{"compound": "Al1 Cl1 Cu1 N1", "space_group": "R3m, #160", "method": "vdW-DF-cx", "formation enthalpy [eV atom⁻¹]": -0.19}
{"compound": "LuScMn2O6 (lutetium scandium manganese oxide)", "space_group": "P-3m1, #164", "method": "GGA-PBEsol", "formation enthalpy [eV atom⁻¹]": -2.71}
{"compound": "Sn2Ge3C7", "space_group": "P3m1", "method": "SevenNet-0 (machine-learned potential)", "remark": "doubtful: it relaxed to a cell whose proportions differ from the given one's by over 8%", "formation enthalpy [eV atom⁻¹]": 0.99}
{"compound": "SnSiO4", "space_group": "P21", "method": "LAK", "remark": "doubtful: it includes the strain energy of another functional's geometry", "formation enthalpy [eV atom⁻¹]": -2.32}
{"compound": "As1 In4 N2 P1", "space_group": "Pm, #6", "method": "GGA-PBEsol", "formation enthalpy [eV atom⁻¹]": 0.09}
{"compound": "I1 K10 N3", "space_group": "P-6m2, #187", "method": "revPBE+D3(BJ)", "remark": "doubtful: it includes the strain energy of another functional's geometry", "formation enthalpy [eV atom⁻¹]": 0.14}
{"compound": "In2FeF4 (indium iron fluoride)", "space_group": "I4/mmm, #139", "method": "GGA-PBEsol", "formation enthalpy [eV atom⁻¹]": -1.65}
{"compound": "HfNbSe2Te2", "system": "sheet", "method": "WC", "remark": "doubtful: it includes the strain energy of another functional's geometry", "formation enthalpy [eV atom⁻¹]": -0.79}
{"compound": "GeSn3O4", "system": "sheet", "method": "SevenNet-0 (machine-learned potential)", "formation enthalpy [eV atom⁻¹]": -1.28}
{"compound": "Ga1 Se1 Te1 Tl1", "space_group": "Fmmm, #69", "method": "GGA-PBE", "remark": "doubtful: it includes the strain energy of another functional's geometry", "formation enthalpy [eV atom⁻¹]": -0.44}
{"compound": "CsKS", "space_group": "F-43m", "method": "GGA-PBEsol", "formation enthalpy [eV atom⁻¹]": -1.03}
{"compound": "BaCaZr2O6", "space_group": "Amm2", "method": "SevenNet-0 (machine-learned potential)", "formation enthalpy [eV atom⁻¹]": -3.20}